Relaxed structures from a DFT study of F on N's site at the threading edge (a-type) dislocation in GaN (P63mc)

They can include metastable forms and reference structures, such as a clean host or a free molecule. Learned potentials proposed many of the starting structures, and made any amorphous part.

The defect in the dipole's cell (FGa340N339, charge +2), relaxed in r2SCAN:
680
Lattice="27.1075 0 -0.0001 1.6682 27.6389 -0.0003 0 0 10.3674" pbc="T T T"
Ga 19.43 0.191 0.004
Ga 22.786 0.182 0.002
Ga 26.196 0.34 0
Ga 16.029 0.357 0.004
Ga 2.503 0.53 -0.001
Ga 12.639 0.545 0.001
Ga 9.259 0.702 -0.001
Ga 22.714 11.135 0
Ga 19.643 11.178 0.001
Ga 21.189 13.907 0.004
Ga 24.234 13.931 0
Ga 18.197 14.099 0.001
Ga 15.204 14.301 0
Ga 22.703 16.637 0.005
Ga 19.798 16.87 0.009
Ga 16.793 17.065 0.01
Ga 13.786 17.251 0.002
Ga 24.045 19.501 0.017
Ga 18.508 19.812 0.038
Ga 26.993 19.86 0
Ga 15.439 19.985 0.007
Ga 12.339 20.11 0.001
Ga 17.31 22.655 0.015
Ga 14.075 22.807 0.004
Ga 10.841 22.894 -0.001
Ga 22.76 25.041 0.021
Ga 26.253 25.231 0.006
Ga 19.264 25.255 0.018
Ga 2.561 25.434 0
Ga 15.886 25.426 0.005
Ga 12.546 25.577 0
Ga 20.429 22.575 0.147
N 18.036 8.449 1.946
N 21.16 8.376 1.946
N 24.296 8.396 1.944
N 27.408 8.514 1.941
N 14.95 8.604 1.943
N 3.339 8.734 1.933
N 11.938 8.819 1.929
N 6.167 9.143 1.886
N 9.123 9.202 1.878
N 19.651 11.197 1.942
N 22.712 11.154 1.939
N 25.764 11.243 1.936
N 16.626 11.36 1.941
N 1.659 11.459 1.933
N 13.634 11.567 1.936
N 4.592 11.773 1.918
N 10.699 11.838 1.916
N 7.638 11.926 1.911
N 21.194 13.931 1.935
N 24.217 13.96 1.93
N 18.204 14.109 1.941
N 27.201 14.188 1.933
N 15.222 14.329 1.943
N 3.061 14.461 1.929
N 12.241 14.541 1.932
N 6.102 14.628 1.926
N 9.188 14.652 1.927
N 22.694 16.664 1.931
N 19.768 16.84 1.949
N 25.647 16.895 1.926
N 1.511 17.173 1.935
N 4.555 17.345 1.934
N 13.798 17.273 1.943
N 7.646 17.416 1.935
N 10.74 17.39 1.937
N 23.993 19.562 1.934
N 26.973 19.877 1.937
N 2.939 20.049 1.94
N 15.433 20.001 1.949
N 6.064 20.148 1.941
N 12.339 20.117 1.946
N 9.207 20.17 1.943
N 24.899 22.456 1.935
N 28.2 22.673 1.947
N 4.356 22.818 1.95
N 22.779 0.143 1.971
N 19.433 0.151 1.972
N 16.041 0.313 1.967
N 26.19 0.3 1.963
N 2.498 0.492 1.962
N 12.647 0.509 1.965
N 5.899 0.667 1.967
N 9.26 0.678 1.968
N 17.808 2.925 1.962
N 21.12 2.867 1.961
N 24.437 2.902 1.961
N 0.706 3.042 1.96
N 14.448 3.079 1.961
N 4.125 3.241 1.964
N 11.043 3.281 1.965
N 7.587 3.452 1.978
N 19.512 5.625 1.955
N 22.764 5.607 1.954
N 16.249 5.721 1.956
N 26.036 5.671 1.955
N 2.256 5.826 1.958
N 12.936 5.893 1.958
N 5.672 6.1 1.969
N 9.523 6.169 1.967
N 16.803 17.09 1.952
F 21.289 19.401 2.009
N 18.5 19.815 1.976
N 20.607 22.386 1.977
N 17.337 22.618 1.967
N 14.08 22.793 1.958
N 7.604 22.892 1.951
N 10.842 22.884 1.954
N 22.767 24.984 1.992
N 19.296 25.185 1.98
N 26.249 25.196 1.969
N 2.557 25.4 1.96
N 15.898 25.388 1.966
N 5.918 25.555 1.959
N 9.238 25.612 1.961
N 12.551 25.553 1.962
Ga 19.453 2.015 2.592
Ga 22.781 2.007 2.591
Ga 26.156 2.144 2.59
Ga 16.091 2.16 2.592
Ga 2.456 2.331 2.592
Ga 12.702 2.354 2.593
Ga 5.887 2.524 2.596
Ga 9.287 2.539 2.595
Ga 21.132 4.715 2.589
Ga 24.413 4.748 2.588
Ga 17.857 4.773 2.589
Ga 0.629 4.878 2.589
Ga 14.547 4.919 2.588
Ga 4.019 5.075 2.594
Ga 11.163 5.122 2.592
Ga 7.574 5.315 2.631
Ga 22.735 7.446 2.59
Ga 19.575 7.465 2.591
Ga 25.894 7.508 2.589
Ga 1.909 7.648 2.59
Ga 16.436 7.56 2.59
Ga 13.346 7.715 2.589
Ga 4.939 7.863 2.59
Ga 10.349 7.923 2.586
Ga 21.17 10.203 2.592
Ga 24.266 10.223 2.59
Ga 18.088 10.282 2.593
Ga 27.335 10.346 2.588
Ga 15.056 10.444 2.589
Ga 3.236 10.57 2.583
Ga 12.066 10.655 2.583
Ga 6.154 10.937 2.581
Ga 9.15 10.982 2.579
Ga 19.649 13.011 2.595
Ga 22.716 12.963 2.593
Ga 25.777 13.061 2.587
Ga 16.64 13.192 2.59
Ga 1.665 13.292 2.583
Ga 13.657 13.405 2.587
Ga 4.628 13.583 2.583
Ga 10.684 13.644 2.585
Ga 7.652 13.721 2.583
Ga 21.182 15.712 2.598
Ga 24.254 15.75 2.581
Ga 18.189 15.921 2.589
Ga 27.227 16.01 2.586
Ga 15.229 16.166 2.595
Ga 3.089 16.283 2.585
Ga 6.121 16.442 2.585
Ga 12.232 16.362 2.589
Ga 9.186 16.467 2.586
Ga 25.633 18.698 2.583
Ga 16.865 18.93 2.596
Ga 1.474 19.001 2.588
Ga 13.841 19.104 2.592
Ga 4.534 19.17 2.586
Ga 7.643 19.24 2.586
Ga 10.756 19.216 2.588
Ga 18.925 21.637 2.595
Ga 26.681 21.687 2.59
Ga 15.647 21.827 2.592
Ga 2.781 21.873 2.584
Ga 12.43 21.949 2.589
Ga 6.004 21.977 2.585
Ga 9.22 22.002 2.587
Ga 20.966 24.18 2.6
Ga 24.582 24.294 2.598
Ga 17.531 24.458 2.591
Ga 28.024 24.5 2.59
Ga 14.177 24.63 2.591
Ga 4.28 24.651 2.588
Ga 7.592 24.729 2.588
Ga 10.878 24.722 2.589
Ga 22.766 26.889 2.596
Ga 19.365 27.035 2.592
Ga 26.193 27.047 2.591
Ga 2.505 27.237 2.591
Ga 15.964 27.231 2.593
Ga 5.901 27.399 2.59
Ga 12.586 27.401 2.591
Ga 9.248 27.461 2.591
Ga 7.663 8.436 2.71
Ga 22.747 18.372 2.662
Ga 19.71 18.578 2.677
Ga 23.701 21.252 2.742
N 21.134 4.727 4.547
N 17.861 4.786 4.547
N 24.411 4.765 4.546
N 0.623 4.902 4.546
N 14.556 4.936 4.547
N 22.734 7.449 4.537
N 19.578 7.466 4.538
N 25.887 7.51 4.534
N 1.893 7.642 4.528
N 16.448 7.555 4.535
N 13.371 7.701 4.527
N 4.91 7.84 4.518
N 10.391 7.894 4.513
N 7.671 8.143 4.504
N 21.169 10.201 4.534
N 24.269 10.22 4.531
N 18.085 10.271 4.533
N 27.342 10.334 4.527
N 15.054 10.425 4.53
N 3.247 10.552 4.522
N 12.063 10.636 4.522
N 6.173 10.892 4.5
N 9.14 10.943 4.495
N 19.64 13.005 4.532
N 22.719 12.963 4.53
N 25.79 13.05 4.523
N 16.63 13.175 4.532
N 1.685 13.272 4.524
N 13.647 13.385 4.529
N 4.647 13.559 4.516
N 10.673 13.622 4.516
N 7.655 13.701 4.511
N 21.177 15.712 4.52
N 24.264 15.749 4.508
N 18.188 15.918 4.528
N 27.241 15.991 4.525
N 15.226 16.147 4.538
N 3.102 16.265 4.524
N 12.225 16.346 4.529
N 6.127 16.429 4.522
N 9.184 16.454 4.524
N 25.632 18.678 4.505
N 16.886 18.905 4.54
N 1.472 18.988 4.53
N 13.846 19.09 4.539
N 4.534 19.162 4.531
N 7.642 19.235 4.532
N 10.757 19.208 4.535
N 26.626 21.685 4.55
N 2.763 21.877 4.543
N 12.437 21.949 4.547
N 5.998 21.983 4.542
N 9.221 22.006 4.543
N 7.591 24.745 4.55
N 19.453 2.031 4.556
N 22.784 2.026 4.555
N 16.093 2.185 4.554
N 26.156 2.173 4.552
N 2.455 2.364 4.555
N 12.704 2.381 4.557
N 5.889 2.547 4.564
N 9.287 2.559 4.565
N 4.015 5.103 4.556
N 11.171 5.145 4.555
N 7.581 5.325 4.589
N 22.679 18.418 4.555
N 19.828 18.646 4.587
N 23.475 21.278 4.581
N 18.9 21.615 4.56
N 15.658 21.818 4.555
N 20.97 24.245 4.568
N 24.58 24.293 4.569
N 17.536 24.476 4.562
N 28.013 24.516 4.555
N 14.184 24.643 4.556
N 4.274 24.67 4.55
N 10.88 24.735 4.551
N 22.77 26.9 4.57
N 19.366 27.068 4.56
N 26.193 27.073 4.557
N 2.503 27.267 4.553
N 15.965 27.257 4.557
N 5.901 27.424 4.555
N 12.587 27.421 4.557
N 9.249 27.48 4.556
Ga 19.431 0.189 5.188
Ga 22.788 0.183 5.185
Ga 26.2 0.345 5.184
Ga 16.029 0.357 5.188
Ga 2.505 0.532 5.183
Ga 12.639 0.546 5.184
Ga 5.902 0.693 5.182
Ga 9.259 0.702 5.183
Ga 21.121 2.891 5.181
Ga 24.443 2.932 5.18
Ga 17.805 2.952 5.181
Ga 0.71 3.078 5.179
Ga 14.444 3.111 5.18
Ga 4.128 3.278 5.179
Ga 11.041 3.317 5.178
Ga 7.588 3.465 5.181
Ga 19.513 5.634 5.178
Ga 22.764 5.617 5.178
Ga 16.251 5.73 5.175
Ga 26.036 5.684 5.175
Ga 2.253 5.841 5.171
Ga 12.941 5.903 5.168
Ga 5.677 6.123 5.166
Ga 9.516 6.202 5.163
Ga 18.035 8.435 5.181
Ga 21.16 8.367 5.181
Ga 24.297 8.386 5.18
Ga 27.41 8.499 5.178
Ga 14.953 8.583 5.179
Ga 3.338 8.711 5.177
Ga 11.948 8.793 5.174
Ga 6.207 9.085 5.156
Ga 9.1 9.145 5.151
Ga 22.715 11.132 5.184
Ga 19.642 11.172 5.185
Ga 25.779 11.219 5.18
Ga 16.612 11.331 5.182
Ga 1.678 11.431 5.176
Ga 13.622 11.538 5.177
Ga 4.62 11.74 5.17
Ga 10.681 11.807 5.17
Ga 7.644 11.899 5.167
Ga 21.188 13.894 5.193
Ga 24.239 13.927 5.183
Ga 18.179 14.072 5.189
Ga 27.232 14.152 5.178
Ga 15.198 14.296 5.183
Ga 3.091 14.432 5.175
Ga 12.22 14.514 5.179
Ga 6.117 14.608 5.174
Ga 9.183 14.634 5.174
Ga 22.717 16.585 5.176
Ga 19.739 16.761 5.205
Ga 25.683 16.858 5.183
Ga 1.541 17.146 5.179
Ga 16.776 17.057 5.195
Ga 13.777 17.25 5.186
Ga 4.573 17.329 5.178
Ga 7.649 17.404 5.178
Ga 10.731 17.375 5.181
Ga 24.094 19.562 5.16
Ga 18.432 19.817 5.213
Ga 26.999 19.858 5.179
Ga 2.952 20.043 5.18
Ga 15.419 19.983 5.194
Ga 6.069 20.146 5.179
Ga 12.332 20.111 5.185
Ga 9.206 20.168 5.181
Ga 24.881 22.471 5.183
Ga 17.304 22.656 5.201
Ga 28.201 22.689 5.178
Ga 4.36 22.835 5.18
Ga 14.072 22.807 5.188
Ga 7.606 22.905 5.181
Ga 10.84 22.895 5.183
Ga 22.775 25.036 5.203
Ga 26.262 25.245 5.189
Ga 19.265 25.255 5.203
Ga 2.566 25.438 5.184
Ga 15.885 25.426 5.189
Ga 5.924 25.583 5.182
Ga 9.239 25.634 5.182
Ga 12.546 25.578 5.184
Ga 20.419 22.574 5.318
Ga 21.332 19.36 5.456
N 26.19 0.3 7.148
N 2.498 0.492 7.146
N 12.646 0.51 7.149
N 17.807 2.925 7.146
N 21.12 2.867 7.144
N 24.437 2.901 7.144
N 0.706 3.042 7.143
N 14.447 3.08 7.145
N 4.125 3.241 7.148
N 11.042 3.282 7.149
N 19.512 5.624 7.138
N 22.764 5.606 7.137
N 16.248 5.721 7.14
N 26.037 5.67 7.138
N 2.256 5.825 7.141
N 12.935 5.893 7.142
N 18.035 8.447 7.13
N 21.16 8.373 7.13
N 24.296 8.392 7.128
N 27.41 8.51 7.125
N 14.949 8.602 7.127
N 3.34 8.732 7.117
N 11.938 8.819 7.113
N 6.168 9.142 7.07
N 9.124 9.201 7.062
N 22.712 11.147 7.123
N 19.649 11.192 7.125
N 25.769 11.232 7.119
N 16.623 11.356 7.126
N 1.662 11.455 7.117
N 13.634 11.566 7.119
N 4.593 11.772 7.101
N 10.699 11.838 7.1
N 7.639 11.926 7.094
N 21.193 13.917 7.122
N 24.231 13.935 7.113
N 18.196 14.099 7.129
N 27.207 14.178 7.116
N 15.219 14.326 7.126
N 3.064 14.459 7.113
N 12.239 14.54 7.116
N 6.103 14.628 7.109
N 9.188 14.652 7.11
N 22.724 16.561 7.077
N 19.749 16.783 7.124
N 25.66 16.878 7.12
N 16.801 17.086 7.138
N 1.52 17.17 7.119
N 4.56 17.345 7.118
N 13.794 17.272 7.127
N 7.647 17.416 7.118
N 10.739 17.389 7.121
N 24.116 19.519 7.068
N 18.442 19.82 7.135
N 27.009 19.874 7.12
N 15.42 19.997 7.136
N 2.954 20.051 7.122
N 6.069 20.149 7.124
N 12.334 20.118 7.13
N 9.207 20.171 7.127
N 20.565 22.419 7.149
N 24.923 22.458 7.146
N 28.207 22.674 7.136
N 4.358 22.819 7.135
N 14.075 22.794 7.142
N 7.605 22.893 7.135
N 10.841 22.885 7.138
N 2.557 25.401 7.144
N 15.895 25.391 7.15
N 5.918 25.556 7.143
N 9.238 25.613 7.144
N 12.55 25.554 7.146
N 22.779 0.143 7.154
N 19.432 0.152 7.155
N 16.038 0.317 7.151
N 5.899 0.667 7.151
N 9.26 0.679 7.152
N 7.587 3.452 7.162
N 5.673 6.099 7.153
N 9.522 6.169 7.151
N 17.321 22.626 7.152
N 22.766 24.982 7.175
N 19.288 25.198 7.164
N 26.247 25.195 7.155
N 21.353 19.455 7.33
Ga 22.832 18.293 7.719
Ga 19.453 2.016 7.775
Ga 22.781 2.007 7.774
Ga 26.156 2.143 7.774
Ga 16.09 2.162 7.775
Ga 2.456 2.331 7.776
Ga 12.701 2.355 7.777
Ga 5.887 2.524 7.78
Ga 9.287 2.54 7.779
Ga 21.132 4.714 7.773
Ga 24.413 4.747 7.772
Ga 17.857 4.773 7.772
Ga 0.629 4.877 7.772
Ga 14.546 4.92 7.772
Ga 4.02 5.074 7.778
Ga 11.163 5.122 7.775
Ga 7.573 5.314 7.815
Ga 22.735 7.444 7.774
Ga 19.574 7.464 7.775
Ga 25.894 7.506 7.773
Ga 1.911 7.646 7.774
Ga 16.436 7.559 7.774
Ga 13.345 7.714 7.773
Ga 4.94 7.862 7.774
Ga 10.349 7.923 7.77
Ga 21.169 10.201 7.777
Ga 24.267 10.219 7.775
Ga 18.087 10.279 7.777
Ga 27.339 10.34 7.772
Ga 15.054 10.441 7.774
Ga 3.238 10.568 7.767
Ga 12.066 10.654 7.766
Ga 6.155 10.936 7.765
Ga 9.15 10.982 7.763
Ga 19.646 13.005 7.781
Ga 22.719 12.956 7.776
Ga 25.787 13.046 7.773
Ga 16.635 13.186 7.777
Ga 1.671 13.287 7.767
Ga 13.656 13.404 7.771
Ga 4.631 13.581 7.767
Ga 10.684 13.643 7.769
Ga 7.652 13.72 7.767
Ga 21.185 15.702 7.792
Ga 24.275 15.716 7.784
Ga 18.181 15.911 7.793
Ga 27.241 15.999 7.769
Ga 15.227 16.164 7.777
Ga 3.096 16.281 7.769
Ga 6.123 16.441 7.769
Ga 12.23 16.361 7.773
Ga 9.186 16.466 7.77
Ga 19.714 18.571 7.769
Ga 25.682 18.684 7.784
Ga 16.857 18.929 7.796
Ga 1.497 19 7.771
Ga 13.834 19.103 7.778
Ga 4.543 19.17 7.77
Ga 7.645 19.24 7.77
Ga 10.754 19.216 7.773
Ga 23.712 21.192 7.819
Ga 18.904 21.632 7.763
Ga 26.688 21.68 7.772
Ga 15.64 21.826 7.774
Ga 2.784 21.873 7.769
Ga 12.427 21.949 7.773
Ga 6.006 21.977 7.769
Ga 9.22 22.002 7.771
Ga 20.954 24.19 7.781
Ga 24.578 24.288 7.782
Ga 17.528 24.461 7.774
Ga 28.023 24.5 7.772
Ga 14.176 24.631 7.775
Ga 4.28 24.652 7.771
Ga 7.592 24.73 7.772
Ga 10.877 24.723 7.773
Ga 22.766 26.888 7.777
Ga 19.361 27.042 7.776
Ga 26.192 27.046 7.775
Ga 2.505 27.237 7.775
Ga 15.962 27.233 7.776
Ga 5.901 27.399 7.774
Ga 12.585 27.401 7.775
Ga 9.248 27.461 7.775
Ga 7.663 8.435 7.893
Ga 21.499 19.775 9.427
N 22.747 18.37 9.636
N 19.453 2.032 9.74
N 22.783 2.025 9.739
N 16.093 2.186 9.738
N 26.154 2.169 9.736
N 2.454 2.362 9.739
N 12.704 2.381 9.741
N 5.888 2.546 9.748
N 9.287 2.559 9.749
N 21.134 4.727 9.731
N 17.861 4.787 9.731
N 24.411 4.765 9.73
N 0.622 4.9 9.73
N 14.556 4.937 9.731
N 4.015 5.102 9.739
N 11.171 5.145 9.739
N 22.734 7.45 9.721
N 19.578 7.467 9.722
N 25.886 7.51 9.718
N 1.893 7.642 9.712
N 16.448 7.556 9.719
N 13.373 7.703 9.711
N 4.91 7.84 9.702
N 10.392 7.895 9.697
N 7.672 8.143 9.688
N 21.168 10.203 9.718
N 24.268 10.221 9.715
N 18.087 10.275 9.718
N 27.342 10.334 9.712
N 15.058 10.431 9.715
N 3.247 10.552 9.707
N 12.065 10.637 9.706
N 6.173 10.892 9.684
N 9.141 10.944 9.679
N 19.644 13.01 9.716
N 22.717 12.964 9.713
N 25.788 13.051 9.71
N 16.644 13.19 9.719
N 1.684 13.273 9.708
N 13.652 13.387 9.713
N 4.647 13.56 9.7
N 10.676 13.623 9.7
N 7.656 13.701 9.695
N 21.183 15.726 9.718
N 24.249 15.75 9.713
N 18.234 15.96 9.731
N 27.24 15.992 9.707
N 15.24 16.151 9.722
N 3.101 16.267 9.708
N 12.231 16.347 9.714
N 6.128 16.43 9.706
N 9.186 16.454 9.708
N 19.893 18.725 9.705
N 25.627 18.692 9.717
N 16.922 18.919 9.744
N 1.468 18.991 9.716
N 13.859 19.092 9.725
N 4.532 19.164 9.716
N 7.643 19.235 9.716
N 10.761 19.208 9.72
N 23.26 21.172 9.663
N 18.919 21.62 9.74
N 26.561 21.675 9.733
N 15.663 21.82 9.737
N 2.742 21.876 9.729
N 12.439 21.949 9.731
N 5.992 21.983 9.726
N 9.22 22.006 9.727
N 17.537 24.476 9.747
N 28.003 24.509 9.738
N 14.184 24.643 9.739
N 4.27 24.668 9.734
N 7.59 24.744 9.733
N 10.88 24.735 9.735
N 19.365 27.07 9.745
N 26.185 27.061 9.742
N 2.5 27.263 9.738
N 15.966 27.257 9.741
N 5.9 27.423 9.739
N 12.586 27.421 9.741
N 9.249 27.48 9.74
N 7.581 5.325 9.772
N 20.967 24.247 9.755
N 24.547 24.266 9.753
N 22.769 26.901 9.753
Ga 9.516 6.202 10.347
Ga 6.207 9.085 10.34
Ga 9.101 9.146 10.334
Ga 5.901 0.692 10.366
Ga 21.121 2.891 10.365
Ga 24.442 2.932 10.364
Ga 17.804 2.953 10.365
Ga 0.709 3.076 10.363
Ga 14.444 3.112 10.364
Ga 4.128 3.277 10.363
Ga 11.041 3.317 10.362
Ga 7.588 3.464 10.364
Ga 19.513 5.634 10.362
Ga 22.764 5.618 10.362
Ga 16.251 5.731 10.358
Ga 26.035 5.684 10.359
Ga 2.252 5.84 10.355
Ga 12.941 5.904 10.352
Ga 5.677 6.123 10.351
Ga 18.035 8.438 10.364
Ga 21.16 8.368 10.365
Ga 24.297 8.387 10.363
Ga 27.409 8.499 10.363
Ga 14.955 8.587 10.362
Ga 3.337 8.711 10.361
Ga 11.948 8.795 10.358
Ga 25.778 11.22 10.365
Ga 16.617 11.34 10.366
Ga 1.678 11.431 10.36
Ga 13.624 11.54 10.361
Ga 4.62 11.74 10.354
Ga 10.682 11.808 10.354
Ga 7.644 11.899 10.351
Ga 27.23 14.153 10.362
Ga 3.09 14.432 10.359
Ga 12.223 14.515 10.363
Ga 6.117 14.609 10.358
Ga 9.184 14.634 10.358
Ga 25.678 16.855 10.36
Ga 1.539 17.147 10.363
Ga 4.572 17.329 10.362
Ga 7.65 17.404 10.362
Ga 10.734 17.375 10.365
Ga 2.948 20.043 10.366
Ga 6.068 20.146 10.364
Ga 9.208 20.168 10.365
Ga 24.804 22.445 10.357
Ga 28.173 22.686 10.362
Ga 4.351 22.833 10.363
Ga 7.604 22.905 10.364
Ga 5.922 25.581 10.365
Ga 9.238 25.633 10.366
